{"compound": "La2 Pd6 Sb1", "space_group": "C2/m, monoclinic", "method": "DFT (r2SCAN)", "unscreened plasma energy of free electrons [eV]": 2.89, "least unscreened plasma energy over polarisations [eV]": 2.57, "lowest plasmon [eV]": 10.39, "sunlight absorbed by an opaque piece [%]": 47, "daylight through a 10 nm film [%]": 30, "width of hyperbolic range [eV]": 0.00}
{"compound": "Ba1 La3", "space_group": "P4/mmm, tetragonal", "method": "DFT (r2SCAN)", "unscreened plasma energy of free electrons [eV]": 2.43, "least unscreened plasma energy over polarisations [eV]": 1.91, "lowest plasmon [eV]": 8.24, "plasmonic quality −ε1/ε2 at 633 nm": 0.54, "sunlight absorbed by an opaque piece [%]": 35, "daylight through a 10 nm film [%]": 26}
{"compound": "N4 Zn1 Zr8", "space_group": "I4/m, tetragonal", "method": "DFT (r2SCAN)", "unscreened plasma energy of free electrons [eV]": 2.41, "least unscreened plasma energy over polarisations [eV]": 1.74, "lowest plasmon [eV]": 14.72, "sunlight absorbed by an opaque piece [%]": 46, "daylight through a 10 nm film [%]": 29, "width of hyperbolic range [eV]": 0.00}
{"compound": "Co4 Ge6 Sr1", "space_group": "I-42m, tetragonal", "method": "DFT (r2SCAN)", "unscreened plasma energy of free electrons [eV]": 2.50, "least unscreened plasma energy over polarisations [eV]": 1.49, "lowest plasmon [eV]": 17.11, "sunlight absorbed by an opaque piece [%]": 50, "daylight through a 10 nm film [%]": 16, "width of hyperbolic range [eV]": 0.00}
{"compound": "As1 In2 Sr1", "space_group": "Amm2, orthorhombic", "method": "r2SCAN+rVV10", "unscreened plasma energy of free electrons [eV]": 4.35, "least unscreened plasma energy over polarisations [eV]": 3.30, "lowest plasmon [eV]": 12.20, "sunlight absorbed by an opaque piece [%]": 43, "daylight through a 10 nm film [%]": 24, "width of hyperbolic range [eV]": 0.00}
{"compound": "Ir4 Mg3 Ta1", "space_group": "P4/mmm, tetragonal", "method": "DFT (r2SCAN)", "unscreened plasma energy of free electrons [eV]": 5.25, "least unscreened plasma energy over polarisations [eV]": 4.88, "lowest plasmon [eV]": 17.24, "sunlight absorbed by an opaque piece [%]": 44, "daylight through a 10 nm film [%]": 19, "width of hyperbolic range [eV]": 0.00}
{"compound": "Rh3CuB2", "space_group": "Ibam", "method": "DFT (r2SCAN)", "unscreened plasma energy of free electrons [eV]": 4.52, "least unscreened plasma energy over polarisations [eV]": 3.98, "lowest plasmon [eV]": 18.28, "plasmonic quality −ε1/ε2 at 633 nm": 0.18, "sunlight absorbed by an opaque piece [%]": 41, "daylight through a 10 nm film [%]": 28}
{"compound": "Hf1 Ir4 Sn6", "space_group": "I-42m, tetragonal", "method": "DFT (r2SCAN)", "unscreened plasma energy of free electrons [eV]": 2.86, "least unscreened plasma energy over polarisations [eV]": 2.47, "lowest plasmon [eV]": 14.56, "sunlight absorbed by an opaque piece [%]": 54, "daylight through a 10 nm film [%]": 33, "width of hyperbolic range [eV]": 0.00}
{"compound": "B1 Rh4 Y2 Zn2", "space_group": "I4/mmm, tetragonal", "method": "DFT (r2SCAN)", "unscreened plasma energy of free electrons [eV]": 4.12, "least unscreened plasma energy over polarisations [eV]": 4.04, "lowest plasmon [eV]": 13.61, "sunlight absorbed by an opaque piece [%]": 45, "daylight through a 10 nm film [%]": 24, "width of hyperbolic range [eV]": 0.00}
{"compound": "Ca2 Ga3 Pd1 Zn4", "space_group": "P-4m2, tetragonal", "method": "DFT (r2SCAN)", "unscreened plasma energy of free electrons [eV]": 5.28, "least unscreened plasma energy over polarisations [eV]": 4.07, "lowest plasmon [eV]": 12.78, "plasmonic quality −ε1/ε2 at 633 nm": 0.51, "sunlight absorbed by an opaque piece [%]": 32, "daylight through a 10 nm film [%]": 27}
{"compound": "Co2 Ir1", "space_group": "Cmcm, orthorhombic", "method": "DFT (r2SCAN)", "unscreened plasma energy of free electrons [eV]": 5.41, "least unscreened plasma energy over polarisations [eV]": 4.02, "plasmonic quality −ε1/ε2 at 633 nm": 0.17, "sunlight absorbed by an opaque piece [%]": 32, "daylight through a 10 nm film [%]": 10, "width of hyperbolic range [eV]": 0.00}
{"compound": "Mg1 N4 Nb2 Sc1", "space_group": "P2/m, monoclinic", "method": "DFT (r2SCAN)", "unscreened plasma energy of free electrons [eV]": 5.42, "least unscreened plasma energy over polarisations [eV]": 3.54, "lowest plasmon [eV]": 2.28, "width of clear window above plasmon [eV]": 0.00, "sunlight absorbed by an opaque piece [%]": 43, "daylight through a 10 nm film [%]": 68}
{"compound": "Ag3ZnGa12", "space_group": "P4/mmm", "method": "DFT (r2SCAN)", "unscreened plasma energy of free electrons [eV]": 9.33, "least unscreened plasma energy over polarisations [eV]": 8.95, "lowest plasmon [eV]": 13.65, "plasmonic quality −ε1/ε2 at 633 nm": 1.9, "sunlight absorbed by an opaque piece [%]": 12, "daylight through a 10 nm film [%]": 10}
{"compound": "As3 La2 Ni4 Sb1", "space_group": "P-4m2, tetragonal", "method": "DFT (r2SCAN)", "unscreened plasma energy of free electrons [eV]": 3.51, "least unscreened plasma energy over polarisations [eV]": 2.87, "lowest plasmon [eV]": 15.56, "sunlight absorbed by an opaque piece [%]": 48, "daylight through a 10 nm film [%]": 29, "width of hyperbolic range [eV]": 0.00}
{"compound": "Ga5 In1", "space_group": "Immm, orthorhombic", "method": "DFT (r2SCAN)", "unscreened plasma energy of free electrons [eV]": 7.54, "least unscreened plasma energy over polarisations [eV]": 6.57, "lowest plasmon [eV]": 13.10, "plasmonic quality −ε1/ε2 at 633 nm": 1.2, "sunlight absorbed by an opaque piece [%]": 16, "daylight through a 10 nm film [%]": 9}
{"compound": "V2WRu", "space_group": "Fm-3m", "method": "DFT (r2SCAN)", "unscreened plasma energy of free electrons [eV]": 3.59, "lowest plasmon [eV]": 11.64, "sunlight absorbed by an opaque piece [%]": 32, "daylight through a 10 nm film [%]": 11, "mean interband ε2 from 800 to 2500 nm": 96}
{"compound": "La10 N3 Si8", "space_group": "P-62m, hexagonal", "method": "DFT (r2SCAN)", "unscreened plasma energy of free electrons [eV]": 1.60, "least unscreened plasma energy over polarisations [eV]": 1.39, "lowest plasmon [eV]": 12.59, "sunlight absorbed by an opaque piece [%]": 57, "daylight through a 10 nm film [%]": 34, "width of hyperbolic range [eV]": 0.00}
{"compound": "As1 Au3 Ca2", "space_group": "Fmmm, orthorhombic", "method": "DFT (r2SCAN)", "unscreened plasma energy of free electrons [eV]": 3.46, "least unscreened plasma energy over polarisations [eV]": 1.32, "lowest plasmon [eV]": 11.88, "plasmonic quality −ε1/ε2 at 633 nm": 0.07, "sunlight absorbed by an opaque piece [%]": 47, "daylight through a 10 nm film [%]": 32}
{"compound": "RhAs", "space_group": "Pnma", "method": "DFT (r2SCAN)", "unscreened plasma energy of free electrons [eV]": 3.18, "least unscreened plasma energy over polarisations [eV]": 2.53, "lowest plasmon [eV]": 21.59, "sunlight absorbed by an opaque piece [%]": 48, "daylight through a 10 nm film [%]": 21, "width of hyperbolic range [eV]": 0.00}
{"compound": "B1 La1 Pd4", "space_group": "P6/mmm, hexagonal", "method": "DFT (r2SCAN)", "unscreened plasma energy of free electrons [eV]": 3.73, "least unscreened plasma energy over polarisations [eV]": 2.39, "lowest plasmon [eV]": 21.65, "sunlight absorbed by an opaque piece [%]": 42, "daylight through a 10 nm film [%]": 21, "width of hyperbolic range [eV]": 0.00}
{"compound": "Cu3 Ge1 S4", "space_group": "I-42m, tetragonal", "method": "DFT (r2SCAN)", "unscreened plasma energy of free electrons [eV]": 2.92, "lowest plasmon [eV]": 1.30, "width of clear window above plasmon [eV]": 0.65, "sunlight absorbed by an opaque piece [%]": 69, "daylight through a 10 nm film [%]": 67, "width of hyperbolic range [eV]": 0.00}
{"compound": "Sr2Pt3InAl4", "space_group": "P-4m2", "method": "DFT (r2SCAN)", "unscreened plasma energy of free electrons [eV]": 4.79, "least unscreened plasma energy over polarisations [eV]": 2.97, "lowest plasmon [eV]": 13.78, "plasmonic quality −ε1/ε2 at 633 nm": 0.66, "sunlight absorbed by an opaque piece [%]": 33, "daylight through a 10 nm film [%]": 31}
{"compound": "In1 Pd6 Zn5", "space_group": "Cmmm, orthorhombic", "method": "DFT (r2SCAN)", "unscreened plasma energy of free electrons [eV]": 7.00, "least unscreened plasma energy over polarisations [eV]": 6.12, "plasmonic quality −ε1/ε2 at 633 nm": 0.82, "sunlight absorbed by an opaque piece [%]": 32, "daylight through a 10 nm film [%]": 43, "width of hyperbolic range [eV]": 0.00}
{"compound": "Sc6Cu5Au", "space_group": "Cmmm", "method": "DFT (r2SCAN)", "unscreened plasma energy of free electrons [eV]": 4.48, "least unscreened plasma energy over polarisations [eV]": 4.30, "lowest plasmon [eV]": 12.80, "plasmonic quality −ε1/ε2 at 633 nm": 0.44, "sunlight absorbed by an opaque piece [%]": 40, "daylight through a 10 nm film [%]": 55}
{"compound": "Cu1 Ga5 La1 Pt1", "space_group": "Imm2, orthorhombic", "method": "DFT (r2SCAN)", "unscreened plasma energy of free electrons [eV]": 4.53, "least unscreened plasma energy over polarisations [eV]": 4.02, "lowest plasmon [eV]": 13.96, "plasmonic quality −ε1/ε2 at 633 nm": 0.12, "sunlight absorbed by an opaque piece [%]": 36, "daylight through a 10 nm film [%]": 17}
{"compound": "Cu1 La4 Ru1", "space_group": "C2/c, monoclinic", "method": "DFT (r2SCAN)", "unscreened plasma energy of free electrons [eV]": 2.02, "least unscreened plasma energy over polarisations [eV]": 1.70, "lowest plasmon [eV]": 11.18, "sunlight absorbed by an opaque piece [%]": 45, "daylight through a 10 nm film [%]": 27, "width of hyperbolic range [eV]": 0.00}
{"compound": "Ag4GeSb3Te8", "space_group": "R-3m", "method": "r2SCAN+rVV10", "unscreened plasma energy of free electrons [eV]": 3.61, "least unscreened plasma energy over polarisations [eV]": 3.36, "lowest plasmon [eV]": 15.64, "sunlight absorbed by an opaque piece [%]": 38, "daylight through a 10 nm film [%]": 6, "width of hyperbolic range [eV]": 0.00}
{"compound": "PtCu4Au5", "space_group": "P4/mmm", "method": "DFT (r2SCAN)", "unscreened plasma energy of free electrons [eV]": 7.32, "least unscreened plasma energy over polarisations [eV]": 6.93, "plasmonic quality −ε1/ε2 at 633 nm": 0.96, "sunlight absorbed by an opaque piece [%]": 25, "daylight through a 10 nm film [%]": 36, "width of hyperbolic range [eV]": 0.00}
{"compound": "YPd2Zn5", "space_group": "Immm", "method": "DFT (r2SCAN)", "unscreened plasma energy of free electrons [eV]": 5.57, "least unscreened plasma energy over polarisations [eV]": 4.80, "lowest plasmon [eV]": 11.49, "plasmonic quality −ε1/ε2 at 633 nm": 1.7, "sunlight absorbed by an opaque piece [%]": 25, "daylight through a 10 nm film [%]": 36}
{"compound": "NdCo2B2", "space_group": "P21/c", "method": "DFT (r2SCAN)", "unscreened plasma energy of free electrons [eV]": 2.12, "least unscreened plasma energy over polarisations [eV]": 1.41, "lowest plasmon [eV]": 15.15, "plasmonic quality −ε1/ε2 at 633 nm": 0.08, "sunlight absorbed by an opaque piece [%]": 45, "daylight through a 10 nm film [%]": 26}
{"compound": "In3 La3 Ru2", "space_group": "C2/m, monoclinic", "method": "DFT (r2SCAN)", "unscreened plasma energy of free electrons [eV]": 2.90, "least unscreened plasma energy over polarisations [eV]": 2.32, "lowest plasmon [eV]": 13.11, "sunlight absorbed by an opaque piece [%]": 44, "daylight through a 10 nm film [%]": 24, "width of hyperbolic range [eV]": 0.00}
{"compound": "Ga4 Y3 Zn7", "space_group": "C2/m, monoclinic", "method": "DFT (r2SCAN)", "unscreened plasma energy of free electrons [eV]": 3.55, "least unscreened plasma energy over polarisations [eV]": 2.88, "lowest plasmon [eV]": 13.81, "plasmonic quality −ε1/ε2 at 633 nm": 0.14, "sunlight absorbed by an opaque piece [%]": 39, "daylight through a 10 nm film [%]": 19}